* (Li, Ga) co-doped layered hexagonal ZnO with 25% Li and 25% Ga on the cation sites, layers held flat, fully relaxed, single Zn₂₄Li₁₂Ga₁₂O₄₈ SQS: DFT-LDA (remark: not checked against measurements) E − E_wz 71.1 meV per formula unit
* C at the coincidence interface of Ir(111) with β-Si3N4(0001), most stable site, one solute atom per 1.60 nm², matched at 25:3 surface cells, rotated by 30°, Si3N4 strained by 3.2% and 3.2%: r²SCAN (remark: an idealized interface, with no sites tried inside the Si3N4) Bader charge on the C solute atom 0.45 e, site volume of the C solute from Voronoi tessellation 10.8 Å^3
* amorphous phase of In-Ga-Zn-O with 2:3:1 cation stoichiometry, O atom (neighbours Ga at 1.95 Å (which has 5 O), In at 2.17 Å (4 O), In at 2.26 Å (5 O), In at 2.34 Å (6 O); 2.74 Å from the defect) at an O vacancy holding one H (charge 0; as H on metal; the missing O was bonded to 2 In and 2 Ga; nearest metals Ga at 2.0 Å, In at 2.1 Å, Ga at 2.2 Å, In at 2.2 Å and Zn at 3.4 Å): r²SCAN (remark: not checked against measurements; a learned potential made the glass; it may ionize in a larger cell; this form is never the stable one in HSE06) Fermi contact coupling A_iso of ¹⁷O -61.4 MHz, principal value of A(¹⁷O) with the smallest magnitude -50.5 MHz, intermediate-magnitude principal value of the ¹⁷O hyperfine tensor -50.9 MHz, principal value of A(¹⁷O) with the largest magnitude -82.7 MHz
* Si₂₈B₆P₄O₇₅ model of BPSG with three B and two P for every 14 Si, reaction Si-O + HBr → Si-Br + H-O of one molecule with one Si-O bond, site selected as typical, Si–O distance 1.61 Å, first shell of 4 O for the attacked Si and 2 Si for the leaving O, Si–O–Si = 150°: rev-vdW-DF2 on r²SCAN+rVV10 geometries (remark: barely checked against measurements; the glass is a bond-switching model; probably about 0.2 eV too low, to judge by coupled cluster on molecules) E_TS (vs. free gas + empty glass) 1.78 eV, energy barrier relative to the most stable pre-reaction complex at the bond 2.06 eV
* AlAs (F4̄3m), lattice As atom given an initial recoil energy, PKA coordinated by 4 Al, 144-atom supercell, 0 K, recoil direction [-0.2 -1 -0.57], 29° from the direction to a bonded neighbor, impact parameter 1.2 Å with the Al atom 2.1 Å ahead, single trajectory, PKA energy 29.7 eV: HSE06 on r²SCAN geometries (remark: not checked against measurements) trajectory's peak potential energy above that of the defect-free crystal 24.33 eV
* rhombohedral perovskite AlLaO₃, N-on-O substitution, total magnetic moment 1 μB for q = +4 and 0 μB for q = +3: HSE06 + one-dimensional multiphonon theory (remark: it has rearranged away from the named sites; the repulsion is overstated; such values missed their lab check badly, and real capture can be far faster) direct multiphonon hole capture cross-section at room temperature, charge state +3 9.4e-22 cm², direct multiphonon hole capture cross-section at 150 K, charge state +3 5.7e-24 cm², direct multiphonon hole capture cross-section at 450 K, charge state +3 1.2e-20 cm², C_p (300 K, direct multiphonon capture, defect charge q = +3 before capture) 6.7e-15 cm³/s, E_a(σ_p) near 300 K, q = +3 before capture 0.18 eV
* AlN(101̄0) with one OH on each top Al and one H on each top N, recoil ejection of NH from the surface, individual trajectory after a 10.84 eV surface-normal kick toward the vacuum on NH as a whole, linked to the slab by 3 N–Al bonds, its N located 2.25 Å below the uppermost atom, 0.93 nm² cell at 0 K: r²SCAN molecular dynamics maximum restoring force on NH 8.00 eV/Å, outward z-displacement of NH at the point of maximum force 0.98 Å, NH desorption angle, measured from the normal as it comes clear 13 deg, lateral kinetic energy of NH as it clears the surface 0.02 eV, rovibrational kinetic energy of NH as it clears the surface 0.01 eV, instantaneous kinetic energy of the substrate atoms as the NH breaks clear 1.53 eV
* the aqueous cleavage of the Si-O bond of Si(CH3)2(OH)-OSiH3 (a cluster model of a low-k organosilicate) by water (helped by NH3), 3 further explicit waters, etchant at 1 mol/L, associative path: r²SCAN-D4/SMD//B3LYP-D4 (remark: this method missed its lab check) largest free energy barrier at 25 °C measured from the reactants or any preceding minimum 75.8 kJ/mol, log10 of the Eyring rate constant per bond (s⁻¹) at 25 °C and 1 M etchant -0.5
* RuO₂ (P4₂/mnm), V_O–Cl complex, Cl coordination: 3 Ru + 5 O: r²SCAN (remark: run without spin, though r2SCAN would give the crystal moments) Cl vibrational energy ħω (lowest of three modes, frozen host lattice) 19 meV, second-lowest of the three local vibrational mode energies of Cl (host atoms fixed) 54 meV, highest of the three localised-mode energies of chlorine (frozen host) 65 meV
* zinc blende GeSi, Rh-on-Si substitution, ordered host, 1×10²⁰ defects per cm³ in charge state 0, spin 2S = 1: r²SCAN + T-matrix and Boltzmann transport (remark: this method missed its lab check; leaves out scattering by the defect's spin or reorientation; rough, as its electronic state depends on the k-points; the real, disordered material conducts heat much less well) avg. phonon-defect relaxation rate 1/τ_def (f = 0.5 THz) 0.29 ns⁻¹, avg. phonon-defect relaxation rate 1/τ_def (f = 1 THz) 11 ns⁻¹, avg. phonon-defect relaxation rate 1/τ_def (f = 1.5 THz) 450 ns⁻¹, avg. phonon-defect relaxation rate 1/τ_def (f = 2 THz) 110 ns⁻¹, avg. phonon-defect relaxation rate 1/τ_def (f = 3 THz) 91 ns⁻¹, avg. phonon-defect relaxation rate 1/τ_def (f = 4 THz) 86 ns⁻¹
* a shorted capacitor of polar (Pca21) ZrO2 (001) between Mo(110) electrodes, 8 cation planes thick, bcc Mo strained to fit the film, abrupt single-domain model, polarization counted from cubic fluorite, with 1/2 H added for each outermost cation at its top interface, at the bottom electrode: LDA on r²SCAN+rVV10 geometries (remark: the same calculation in r2SCAN+rVV10 missed its lab check; includes any change in the interface's bonding) n-type Schottky barrier for P away from the electrode relative to P toward it 0.01 eV
* gaseous Ru(CO)4(py), name: tetracarbonyl(pyridine)ruthenium: G0W0@ωB97X-D3(BJ)//ωB97X-D3(BJ) (remark: not checked against measurements) electron binding energy of occupied level 13, numbered downward from the highest with degenerate levels taken together 15.5 eV, electron binding energy of occupied level 14, numbered downward from the highest with degenerate levels taken together 15.7 eV, electron binding energy of occupied level 15, numbered downward from the highest with degenerate levels taken together 15.8 eV, electron binding energy of occupied level 16, numbered downward from the highest with degenerate levels taken together 17.1 eV, electron binding energy of occupied level 17, numbered downward from the highest with degenerate levels taken together 17.2 eV, electron binding energy of occupied level 18, numbered downward from the highest with degenerate levels taken together 18.2 eV
* monoclinic HfO2 (P21/c), In on Hf's site next to Sc on Hf's site, charge -1, spin 1/2, about C1 symmetry, nucleus: O with 1 Hf at 2.10 Å, 1 Sc at 2.10 Å, 1 In at 2.40 Å and 1 O at 2.40 Å, with the most spin: HSE (remark: a lower, rearranged state exists) principal component of A(¹⁷O) with the smallest absolute value 62.6 MHz, intermediate-magnitude principal value of the ¹⁷O hyperfine tensor 64.0 MHz, principal component of A(¹⁷O) with the largest absolute value -264 MHz, core contribution to the ¹⁷O Fermi contact term 93.2 MHz
* a 2-atom Nb cluster on bare MgO(100), lowest form found, unreacted with the surface: r²SCAN+rVV10 (remark: this method missed its lab check) island binding energy per atom with respect to well-separated adatoms (> 0 if bound) 1.54 eV, E_(N−1) + E_1 − E_N (adsorbed clusters and isolated adatom) 3.07 eV, E/atom above the bulk metal 3.56 eV, E_bind per atom, free-atom reference (positive = stable) 3.20 eV
* monoclinic ZrO2 (P21/c), C on O's site next to Ga on Zr's site, charge +2, spin 1/2, on the O site with 3 Zr at a mean 2.09 Å, about C1 symmetry, nucleus: Zr with 6 O at 2.02 to 2.28 Å and 1 C at 2.68 Å, 2.68 Å from the atom with the most spin: r²SCAN on HSE06 geometries (remark: the isotropic part lacks core polarization; in a test radical the isotropic part was over 25% off the all-electron value) ⁹¹Zr dipolar hyperfine term T (A∥ = a_iso + 2T) -8.06 MHz
* In-Zn-O in the amorphous phase (In:Zn at. ratio 1:3), In atom (neighbours O at 2.01, 2.02, 2.09 and 2.16 Å; nearest metal Zn at 2.98 Å; 2.45 Å from the defect) at an O vacancy (charge +2; the missing O was bonded to 2 In and 2 Zn; nearest metals In at 2.4 Å, In at 2.5 Å, Zn at 2.5 Å, Zn at 2.9 Å and Zn at 2.9 Å): LAK ΔSCF on r²SCAN geometries (remark: not checked against measurements; a learned potential made the glass; without the cell's charged background, about 0.2 eV higher per unit of positive charge) ΔE_B(In 3d) with respect to the pristine-film In average 0.07 eV
* Hf solute at the (112̄2)[11̄00] symmetrical tilt grain boundary in hcp Ru, one segregated atom for every 0.95 nm² of boundary: r²SCAN (remark: only its sign was checked against measurements; the host has moments that may be an artifact) ΔW_sep per solute atom (Rice-Wang), solute at the most stable site of either fracture surface, negative for embrittlement -0.57 eV, change in work of separation per unit area (solute at its most stable site on either fracture surface) -0.10 J m-2
* the aqueous cleavage of the Si-N bond of Si(NH2)3-N(CH3)SiH3 (a cluster model of SiCN) by water, 3 further explicit waters, in pure water, associative path: LC-ωPBE-D3(BJ)/SMD//B3LYP-D4 (remark: this method missed its lab check; the change with temperature is unreliable; ωB97M-V's Si-N barriers are far below those from measured etch rates) log10 of the per-bond transition state theory rate in s⁻¹ at 80 °C in pure H2O -0.5
* WO3 (P21/c), Cd on W's site: HSE Cd–O nearest-neighbour bond length for charge +4 2.03 Å, Cd dopant offset from the lattice site at q = +4 0.28 Å, Cd–O nearest-neighbour bond length for charge +3 2.10 Å, Cd dopant offset from the lattice site at q = +3 0.28 Å, Cd–O nearest-neighbour bond length for charge +2 2.12 Å, Cd dopant offset from the lattice site at q = +2 0.29 Å
* Ga-Zn-O in the amorphous phase (Ga:Zn at. ratio 5:1), O atom (bonded to 2 Ga and 1 Zn; 3.31 Å from the defect) at an O vacancy holding one H (charge +1; as H on metal; the missing O was bonded to 2 Ga and 1 Zn; nearest metals Ga at 1.6 Å, Zn at 2.3 Å, Ga at 2.8 Å, Ga at 2.8 Å and Ga at 3.2 Å): LAK on r²SCAN geometries (remark: such values missed their lab check; a learned potential made the glass) ¹⁷O C_Q 5.50 MHz
* TiSi2 (Cmcm), S migration by the interstitial mechanism, on the way S takes a site of Si and pushes that atom out, at the highest saddle for diffusion within the (010) plane, S next to 3 Si and 1 Ti, host Si displaced off the lattice sites: r²SCAN lower local-mode energy ħω_⊥ of sulfur transverse to the path (frozen host) 33 meV, upper local-mode energy ħω_⊥ of sulfur transverse to the path (frozen host) 59 meV
* W_1 on clean TiC(100): r²SCAN+rVV10 d(ad–C), shortest, most stable site 1.93 Å, adsorption height at the most stable site, measured from the clean surface's topmost atom 1.61 Å, net atomic charge from Bader analysis at the most stable site 0.62 e, absolute Hirshfeld spin moment of the adatom at its most stable site 0.00 μ_B
* anatase TiO2 with 4 Zn for Ti and 8 Sb for Ti in 12 formula units, lowest arrangement found, stress-free, space group Cm, the ideal anatase cell's axes a ≤ b: PBEsol on r²SCAN+rVV10 geometries (remark: not checked against measurements) mean Born effective charge Z*_aa of Sb 4.96 e, mean antimony dynamical effective charge along the b axis 4.67 e, average dynamical effective charge of antimony in the c direction 4.62 e, mean Born effective charge Z*_aa of Zn 2.36 e, mean zinc dynamical effective charge along the b axis 2.54 e, average dynamical effective charge of zinc in the c direction 2.47 e
* a Si dangling bond (backed by three N) near the interface of Si3N4 on GaN(1-100), 4.5 Å into the amorphous Si3N4 from interface 1: HISS (remark: one site in one model; the same calculation in HSE06 missed its lab check) +1/-1 trap level above the GaN valence band edge 3.68 eV
* the reactant complex of the gas-phase protolysis HfF4 + PH3 → Hf(PH2)F3 + HF, singlet: ωB97X-D3(BJ) H–F distance (bond formed in the reaction) 3.56 Å, Mayer bond order of the H–F bond formed in the reaction 0.00
* Pca2₁ HfO₂ with Sc on 12.5% and W on 6.25% of the cation sites, unstressed, one Hf₂₆Sc₄W₂O₆₄ special quasi-random structure, single-domain, long axis labelled 1, positive 3 along the polarization relative to the fluorite parent phase: HSE (remark: not checked against measurements) piezoelectric coefficient e33 -1.61 C/m2, piezoelectric coefficient e31 -2.73 C/m2, piezoelectric coefficient e32 -1.70 C/m2, piezoelectric coefficient e15 -0.52 C/m2, piezoelectric coefficient e24 0.40 C/m2
* BH₃ adsorbed on the (111) surface of Ir precovered with 2.5 Me-amd per nm², 1.61 nm² cell, Me-amd: N,N'-dimethylacetamidinate: rev-vdW-DF2 net Bader charge of the adsorbate -0.10 e, Δφ on adsorption -0.06 eV, highest adsorbate normal-mode frequency (harmonic approximation) 1869 cm-1
* Si, substitutional S atom neighboring a substitutional Sn atom, most stable configuration of each charge state: DD-r²SCAN ε(0/+) − E_v 0.88 eV, pressure dependence of the (+1/0) level above E_V, d(E_T − E_V)/dP -8 meV/GPa, pressure coefficient of E_C − ε(+1/0) -9 meV/GPa
* MgF₂ (110), ligand transfer F* + SiCl(CH3)3 → Cl* + SiF(CH3)3, which hands Cl to a top Mg atom (originally bonded to 5 F), lateral cell area of 1.58 nm²: HSE06-D3(BJ)//r²SCAN+rVV10 (remark: not checked against measurements; the ligand ends on another atom) reaction energy from the most strongly bound state found to the separated products 1.42 eV
* vapor-phase conversion of MoCl₅ and In(CH₃)₃ into Mo(CH₃)Cl₄ and In(CH₃)₂Cl by exchange of ligands: ωB97X-D3(BJ) bond length r(Mo–Cl) (reactant 1, reacting bond) 2.28 Å, MBO(Mo–Cl) for the reacting bond in the first reactant 1.13, Hirshfeld charge of Mo in the first reactant 0.65 e, In–C bond length (reacting bond, second reactant) 2.15 Å, Mayer's bond order for the reacting indium-carbon bond in the second-listed reactant 1.03, Hirshfeld charge at the In center of the second reactant 0.60 e
* pristine (010) facet of Pnma NiSi (smallest lattice constant b), surface Ni atom (bonded to 5 Si, and to B of the adsorbate; 0.1 Å below the adsorbate-free surface's top heavy atom) beside intact adsorbed BH3, adsorption density 0.89 nm⁻²: RPBE ΔSCF on r²SCAN+rVV10 geometries (remark: its lab check passed, but had no case like this; the thin slab distorts; the surface is metastable, as it has a lower form) XPS chemical shift of Ni 2p3/2 from the substrate component -0.59 eV
* one F atom replacing one O atom in a-InGaZnO₄ cooled at a rate of 270 K ps⁻¹, at an O site with original Zn–O bonds of 1.87 and 1.98 Å and In–O bonds of 2.08 and 2.22 Å: HSE (remark: a learned potential made the glass; not checked against measurements; one site in one model) energy change on filling the oxygen vacancy from ½F₂ (charge 0 before and +1 after, Fermi level at the conduction band edge, negative if favourable) -4.84 eV, energy change on filling the oxygen vacancy from ½F₂ (charge +2 before and +1 after, Fermi level at the conduction band edge, negative if favourable) -5.54 eV